Simulation summary

We ran HSE06 on an Al_Si-N_O pair in α-quartz silicon(IV) oxide (charge 0, spin 1, about C1 symmetry, nucleus: O with 2 Si at 1.59 to 1.62 Å, 2.61 Å from the atom with the most spin) and found that its smallest-magnitude principal value of the ¹⁷O hyperfine tensor is -5.64 MHz, its oxygen-17 hyperfine interaction tensor eigenvalue with the middle absolute value is -6.71 MHz, its oxygen-17 hyperfine interaction tensor eigenvalue farthest from zero is -14.5 MHz and its core spin-polarisation contribution to A_iso(¹⁷O) is 2.34 MHz.
When N_i in β-gallia (charge +2, spin 1/2, about C1 symmetry, nucleus: O with 1 N at 1.30 Å and 2 Ga at 1.99 to 2.17 Å, 1.3 Å from the atom with the most spin) is calculated with HSE06, the smallest-magnitude principal value of the ¹⁷O hyperfine tensor is 13.0 MHz, the oxygen-17 hyperfine interaction tensor eigenvalue with the middle absolute value is 14.8 MHz, the oxygen-17 hyperfine interaction tensor eigenvalue farthest from zero is -69.4 MHz and the core spin-polarisation contribution to A_iso(¹⁷O) is 20.3 MHz.
We ran HSE06 on Ru_Hf in monoclinic hafnium dioxide in #14 (charge -3, spin 1/2, about C1 symmetry, nucleus: O with 3 Hf at 2.05 to 2.15 Å, 3.11 Å from the atom with the most spin) (remark: this charge is never the stable one) and found that its smallest-magnitude principal value of the ¹⁷O hyperfine tensor is -7.01 MHz, its oxygen-17 hyperfine interaction tensor eigenvalue with the middle absolute value is -7.07 MHz, its oxygen-17 hyperfine interaction tensor eigenvalue farthest from zero is -15.2 MHz and its core spin-polarisation contribution to A_iso(¹⁷O) is 1.91 MHz.
We ran HSE06 on a N_O-Va_Zn pair in zinc monoxide (ZnO) (charge +1, spin 1, about C1 symmetry, nucleus: O with 4 Zn at 1.93 to 2.00 Å, 3.18 Å from the atom with the most spin) and found that its smallest-magnitude principal value of the ¹⁷O hyperfine tensor is -2.42 MHz, its oxygen-17 hyperfine interaction tensor eigenvalue with the middle absolute value is -2.45 MHz, its oxygen-17 hyperfine interaction tensor eigenvalue farthest from zero is -6.78 MHz and its core spin-polarisation contribution to A_iso(¹⁷O) is 1.00 MHz.
When a vacancy of N next to a vacancy of Si in Si2N2O in Cmc21 (charge 0, spin 1/2, about C1 symmetry, nucleus: O with 2 Si at 1.63 Å, 2.62 Å from the atom with the most spin) is calculated with HSE06, the smallest-magnitude principal value of the ¹⁷O hyperfine tensor is 0.47 MHz, the oxygen-17 hyperfine interaction tensor eigenvalue with the middle absolute value is 0.50 MHz, the oxygen-17 hyperfine interaction tensor eigenvalue farthest from zero is -22.5 MHz and the core spin-polarisation contribution to A_iso(¹⁷O) is 6.09 MHz.
When Li on Zn's site next to N on O's site in InGaZnO4 in P2/m (Ga and Zn ordered in rows, charge -1, spin 1/2, on the O site with 2 Ga and 2 Zn at a mean 2.03 Å, about Cs symmetry, nucleus: O with 2 Ga at 1.85 to 2.09 Å, 1 Zn at 1.95 Å and 1 Li at 1.99 Å, 2.78 Å from the atom with the most spin, mean of 2 alike) is calculated with HSE06, the smallest-magnitude principal value of the ¹⁷O hyperfine tensor is -7.92 MHz, the oxygen-17 hyperfine interaction tensor eigenvalue with the middle absolute value is -8.14 MHz, the oxygen-17 hyperfine interaction tensor eigenvalue farthest from zero is -21.5 MHz and the core spin-polarisation contribution to A_iso(¹⁷O) is 3.29 MHz.
We ran HSE06 on Va_O in A-lanthanum(III) oxide (charge -1, spin 1/2, on the O site with 6 La at a mean 2.73 Å, about C3v symmetry, nucleus: O with 4 La at 2.31 to 2.42 Å, 2.42 Å from the atom with the most spin, mean of 3 alike) (remark: this charge is never the stable one; the defect's images may have set the spin's place) and found that its smallest-magnitude principal value of the ¹⁷O hyperfine tensor is 1.12 MHz, its oxygen-17 hyperfine interaction tensor eigenvalue with the middle absolute value is 1.18 MHz, its oxygen-17 hyperfine interaction tensor eigenvalue farthest from zero is -9.28 MHz and its core spin-polarisation contribution to A_iso(¹⁷O) is 2.37 MHz.
When Ti_Zr in baddeleyite (zirconium oxide) (charge -2, spin 1, about C1 symmetry, nucleus: O with 3 Zr at 2.12 to 2.18 Å and 1 Ti at 2.35 Å, 2.35 Å from the atom with the most spin) is calculated with HSE06, the smallest-magnitude principal value of the ¹⁷O hyperfine tensor is -0.48 MHz, the oxygen-17 hyperfine interaction tensor eigenvalue with the middle absolute value is 0.68 MHz, the oxygen-17 hyperfine interaction tensor eigenvalue farthest from zero is 2.21 MHz and the core spin-polarisation contribution to A_iso(¹⁷O) is 0.33 MHz.